Compound  Functional  Result
Pm-3m MgAg(100) on Pmc21 AlGaN2(010) [wurtzite (10-10)]  r²SCAN+rVV10  minimum distance across the interface d_min 2.29 angstrom; dipole-induced potential shift at the interface -0.719 eV
rhombohedral LaAlO3(01-12)/Si3Ge(110) [diamond structure (100)], fit 3  r²SCAN+rVV10  minimum distance across the interface d_min 1.64 angstrom
Ti(0001)/Tb2O2Te(103)  r²SCAN+rVV10  minimum distance across the interface d_min 1.95 angstrom; dipole-induced potential shift at the interface 1.80 eV
Fd-3m HfMo2(100) on Fm-3m SrO(100)  r²SCAN+rVV10  minimum distance across the interface d_min 2.07 angstrom; dipole-induced potential shift at the interface 3.17 eV